First-principles data

Within hybrid DFT (HSE06), diffusion of the Ge interstitial or interstitialcy along the Σ5 (210)[001] symmetric tilt grain boundary in diamond-cubic Si (charge 0) (remark: not checked against measurements) is found to have a segregation energy with respect to the identical defect in bulk silicon (negative = favourable) of -1.46 eV.